First-principles data

| compound | symmetry | case | theory | remark | result | observed |
|---|---|---|---|---|---|---|
| reaction PH2Br(g) → PHBr(g) + H(g) | - | - | r2SCAN-D4//ωB97X-D3(BJ) | not checked against measurements | bond dissociation energy D_0 3.11 eV | - |
| hydroxylated α-Al2O3 (0001) facet with bridge-bonded OH at a surface concentration of 15.3/nm² | - | surface O atom (bonded to 2 Al, and to Hf of the adsorbate; accepting an H bond from O; level with the adsorbate-free surface's top heavy atom) beside the adsorbed product of the step O-H* + HfBr4 → O-HfBr3* + HBr, θ = 0.73 nm⁻² | r2SCAN+rVV10 | the product may have lower forms | O-Al bond length (min) 1.83 Å; longest O–Al bond length 1.95 Å; O–Hf bond length to the adsorbate 1.97 Å; accepted H-bond length (H···acceptor, O donor) 2.25 Å | - |
| a-HfO2 (6.7 OH/nm²) | - | Mo atom (bonded to 6 F, and to O of the surface) of intact adsorbed MoF6, θ = 0.84 nm⁻² | r2SCAN+rVV10 | one small patch, and a learned potential made the glass; partly dissociated, with a bond stretched by over 18%; a bond of the surface opens | Mo-F bond length (min) 1.85 Å; longest Mo–F bond length 2.24 Å; molybdenum–oxygen bond distance to the surface 1.73 Å; z − z(top heavy atom of the adsorbate-free surface) 0.2 Å | - |
| ZrSi2-type Ge2Lu | - | - | DFT (r2SCAN) | not checked against measurements | Lu s contribution to the projected density of states at the Fermi level 1 %; PDOS_Lu-p(E_F)/ΣPDOS(E_F) 1 %; Lu-d fraction of the projected DOS at the Fermi energy 41 %; Ge s contribution to the projected density of states at the Fermi level 5 %; PDOS_Ge-p(E_F)/ΣPDOS(E_F) 52 %; Ge-d fraction of the projected DOS at the Fermi energy 1 % | - |
| gas-phase protolysis Ru(C2H5)Cp(CO)2 + HCOOH → Ru(C2H5)(HCOO)(CO)2 + CpH | - | - | r2SCAN-D4//ωB97X-D3(BJ) | the same calculation in ωB97M-V missed its lab check on transition metals' reaction enthalpies | ΔH_r(T = 298 K) 71.0 kJ mol⁻¹ | - |
| isolated system of one neutral arsenic atom and one neutral strontium atom | - | lowest electronic state found, unrestricted calculation | scalar-relativistic r2SCAN | - | expectation value of the total spin-squared operator S² at r = 1.3 Å 0.75; expectation value of the total spin-squared operator S² at r = 1.4 Å 0.75; expectation value of the total spin-squared operator S² at r = 1.5 Å 0.75; expectation value of the total spin-squared operator S² at r = 1.6 Å 0.75; expectation value of the total spin-squared operator S² at r = 1.8 Å 0.75; expectation value of the total spin-squared operator S² at r = 2 Å 0.76 | - |
| rhombohedral perovskite AlLaO3 | - | defect pair of a missing O atom and substitutional N on the O site, in the lowest-energy configuration along its migration path | hybrid DFT (HSE06) | rough, as the host's stress is far from linear; a rival form or path lies close; not checked against measurements | relaxation volume (charge state +1, electron reservoir at the VBM) 1.6 Å^3; trace of the relaxation volume tensor for q = +1, E_F at the CBM 0.1 Å^3 | - |
| Si | Fd-3m | cleavage through a sheet of N on Si sites in the (111) plane, 1.95 N per nm² or 1 per 4 primitive cells of the plane, neutral cell, cut between atomic planes 2.36 Å apart | PBEsol on rescaled r2SCAN geometries | not checked against measurements; may be of another magnetic state | change in work of separation per N solute atom vs. the undoped crystal, without surface relaxation -0.46 eV; ideal cleavage strength (rigid separation, estimated at the opening where the r2SCAN stress peaks) 22.9 GPa; relative shift of the maximum traction from the pure-crystal value, estimated at the opening of maximum traction in r2SCAN 7.1 % | - |
| gaseous CdI2 | - | name: cadmium diiodide | ωB97X-D3(BJ) | - | harmonic vibrational frequency of mode 1 of 4 (ascending order) 54 cm-1; harmonic vibrational frequency of mode 2 of 4 (ascending order) 56 cm-1; harmonic vibrational frequency of mode 3 of 4 (ascending order) 161 cm-1; harmonic vibrational frequency of mode 4 of 4 (ascending order) 287 cm-1 | - |
| GaN (wurtzite), Sb content 16.7% of cation sites | - | cell and ions relaxed to zero stress, one Ga40Sb8N48 SQS cell, single ferroelectric domain | DFT (r2SCAN) | not checked against measurements; the gap is narrow, which makes responses unsure | piezoelectric tensor component e33 0.13 C m⁻²; piezoelectric tensor component e31 0.00 C m⁻²; piezoelectric tensor component e15 -0.25 C m⁻²; e31,f piezoelectric coefficient of a substrate-clamped film -0.04 C m⁻² | - |
| underdense amorphous InGaZnO4 of density 5.53 g/cm³ | - | Ga atom (bonded to 4 O; 2.80 Å from the defect) at an O vacancy holding one H (charge +1; as H on metal; the missing O was bonded to 1 In, 1 Ga and 1 Zn; nearest metals Ga at 1.7 Å, Zn at 2.0 Å, In at 2.3 Å, Ga at 2.8 Å and Ga at 3.3 Å) | DFT (r2SCAN) | not checked against measurements; a learned potential made the glass; includes a lasting rearrangement of the glass; without the cell's charged background, about 0.2 eV higher per unit of positive charge; with the core hole its sign may differ | initial-state chemical shift of the Ga 1s binding energy from its mean in the defect-free film 0.59 eV; initial-state contribution to the Ga 1s binding energy shift, referenced to the same atom with no defect present 0.12 eV | - |
| H in place of one Si atom in the top plane of the Si-terminated tetragonal WSi2(112) surface | - | H sits at the side of the vacancy, whose formation is included | r2SCAN+rVV10 on rescaled rev-vdW-DF2 geometries | the same calculation in rev-vdW-DF2 missed its lab check on pure metals | substitution energy (H taken from gaseous ½ H2, Si returned to solid Si) 0.39 eV; seg. energy (ref. like site at depth 4.4 Å, negative favors this site) -1.85 eV | - |
| dissociation step *MoO2(CH3)Cl → *MoO2Cl + *CH3 on the (110) facet of Mo | - | - | non-spin-polarized r2SCAN+rVV10//rev-vdW-DF2 in VASP | the same calculation in rev-vdW-DF2 missed its lab check; these minima needn't be the lowest | E_a,fwd (from the adjacent pre-TS minimum) 0.285 eV; reverse reaction barrier, E_b,rev, from the minimum reached by downhill relaxation from the TS to the product side 0.018 eV | - |
| boron atom replacing sulfur in a free-standing 1T-HfS2 monolayer | - | - | r2SCAN+rVV10 | depends on the cell's size; a lower bound, as the guest's own compounds aren't counted; not checked against measurements | uncharged-defect formation energy (Hf-rich, μ_B from bulk α-B) 3.17 eV; uncharged-defect formation energy (S-rich, μ_B from bulk α-B) 5.78 eV | - |
| low quartz (O2Si) | - | B at an interstitial site | DFT (r2SCAN) | the spin is unsure; a lower state may be missing | no. of unpaired electrons for defect charge +3 0.0; no. of unpaired electrons for defect charge +1 0.0; no. of unpaired electrons for defect charge -1 0.0; no. of unpaired electrons for defect charge -2 1; on-site magnetic moment of B in the -2 charge state, integrated over the PAW sphere 0.27 μB | - |
| Al(CH2CHCH2)I* → AlI* + CH2CHCH2* on Al/Ir-terminated IrAl(110) | - | - | r2SCAN+rVV10//rev-vdW-DF2 | this method puts whole depositions too far uphill | ΔE of reaction with adsorbates at infinite separation -0.47 eV | - |
| substitutional F at the O site in amorphous In2O3 | - | at an O position whose bonds to In were 2.17, 2.18, 2.29 and 2.37 Å long before the defect was created | HISS | a learned potential made the glass; not checked against measurements; one site in one model | O vacancy filling energy relative to ½F2 (q = +2 empty, q = +1 filled, E_F at the CBM, negative if exothermic) -4.30 eV | - |
| nitrogen substituting for oxygen in amorphous indium gallium zinc oxide (In:Ga:Zn = 5:1:6) | - | E_F at the CB minimum, chemical potentials set to half the N2 and O2 energies, oxygen site previously 1.82 Å from Ga, 1.85 Å from Zn and 2.06 Å from In | hybrid DFT (HSE06) | a learned potential made the glass; not checked against measurements, and a related check on crystals missed; a single hole may be bound too weakly; one site in one model | formation energy in charge state 0 4.47 eV | - |
| amorphous In-Ga-Zn oxide (In:Ga:Zn = 2:1:2) | - | O atom (bonded to 2 In and 2 Zn; 3.23 Å from the defect) at an O vacancy (charge 0; the missing O was bonded to 2 In and 2 Zn; nearest metals Zn at 1.6 Å, Zn at 1.7 Å, In at 1.9 Å, In at 2.6 Å and Ga at 3.4 Å) | DFT (r2SCAN) | such values missed their lab check; a learned potential made the glass | ¹⁷O quadrupolar coupling constant C_Q 1.74 MHz; asymmetry parameter of the nuclear quadrupole interaction 0.48 | - |
| the aqueous cleavage of the Ge-Si bond of GeH2(SiH3)-SiH3 (a cluster model of SiGe) by F⁻ with NH4⁺ | - | 3 further explicit waters, etchant at 1 mol/L, its parts already together, direct path with no adduct | ωB97M-V/SMD//B3LYP-D4 | this method missed its lab check; ωB97M-V's barriers for Ge and SiGe are far above those from measured etch rates | electronic part (gas phase) of the Gibbs activation barrier at 25 °C 142.3 kJ mol⁻¹; continuum solvation component of the Gibbs free energy barrier at 25 °C -17.2 kJ mol⁻¹; ΔZPE term of the free-energy barrier ΔG‡ at 25 °C -7.8 kJ mol⁻¹; thermal enthalpy component of the free energy barrier at 25 °C 1.1 kJ mol⁻¹; ΔG‡ − ΔH‡ at 25 °C (entropic term, −TΔS‡) 50.4 kJ mol⁻¹ | - |
| amorphous phase of In-Ga-Zn-O with 1:2:1 cation stoichiometry | - | O atom (bonded to 3 In and 1 Ga; 3.07 Å from the defect) at interstitial H (charge -1; as H on metal; nearest metals In at 1.8 Å, Ga at 2.2 Å, Ga at 2.7 Å, Zn at 3.1 Å and In at 3.1 Å) | HSE06 on r2SCAN geometries | such values missed their lab check; a learned potential made the glass; usually not the lowest form at this charge | ¹⁷O quadrupolar coupling constant C_Q -1.48 MHz | - |
| one Ne atom on free-standing pristine monolayer 1H-WSe2 | - | - | rev-vdW-DF2 on r2SCAN+rVV10 geometries | r2SCAN+rVV10 missed its lab check on the few such cases measured | E_ads (physisorption, negative = bound) -0.049 eV; potential energy at the intrapore minimum (free-gas limit taken as zero) 7.25 eV | - |
| L12 NbZn3 | Pm-3m | - | RPBE | - | lattice parameter along the a axis 3.9755 Å | a = 3.932 Å (Cu3Au type) |
| RP Ca2TiO4 | - | (001) thin film, 0% biaxial epitaxial strain, Pbca symmetry | DFT (PBEsol) | not checked against measurements | E(strained) − E(stress-free) 0.0 meV per formula unit; avg. in-plane stress (tensile +, compressive −) 0.0 GPa | - |